TlAu2Sb (P4/mmm) | DFT-r2SCAN | E_form: 0.0 eV atom⁻¹
CaPdBN (P4/nmm) | rMS-RPBEl | E_form: -0.9 eV atom⁻¹
CsCoO2 (Fd-3m) | DFT-r2SCAN | E_form: -1.3 eV atom⁻¹
Co2BO3F (R-3c) | DFT-r2SCAN (remark: not the ground state) | E_form: -1.8 eV atom⁻¹